## a-HfO₂ on a-InGaZnO₄, In atom (bonded to 5 O at 2.03 to 2.29 Å; 2.7 Å from the defect's centre; 1.3 Å into the amorphous InGaZnO4 from the interface) at an O vacancy (charge +2; 2.4 Å into the amorphous InGaZnO4 from the interface) in a stack
r2SCAN ΔSCF on HSE06 geometries results
remark: atoms' shifts narrowly missed their lab check; one small model of the interface; includes a wider rearrangement of the stack; atoms move off their sites
In 3d binding energy shift relative to the average inside the defect-free amorphous InGaZnO₄: 0.28 eV

## amorphous 1:1:4 indium-gallium-zinc oxide, metal atom (of those within 4 Å) whose 1s level changes most at interstitial H (charge +1)
LAK ΔSCF on r2SCAN geometries results
remark: not checked against measurements; a learned potential made the glass; without the cell's charged background, about 0.2 eV higher per unit of positive charge; most sites include a lasting rearrangement of the glass
ΔEB(In 3d) relative to the In average in the defect-free film (mean of 5 sites where the atom is In): 0.42 eV
lowest In 3d chemical shift from the mean indium binding energy in the defect-free film (5 sites where the atom is indium): 0.11 eV
highest In 3d core-level shift among 5 In sites, relative to the mean In 3d binding energy of the defect-free film: 0.77 eV